Computed values

Calculations on SiMe2Cl2 adsorbed on a free monolayer of MoS2 (non-dissociative adsorption, θ = 0.72 nm⁻²) with r2SCAN+rVV10 yield a min. nonbonded d(H···S), H in adsorbate, S in surface of 2.99 Å.